formula; symmetry; method; bandgap difference (lowest direct − fundamental, DD-r2SCANH) [eV]
BiMgZnVO6; P21/m; DD-r²SCANH with spin-orbit coupling; 0.12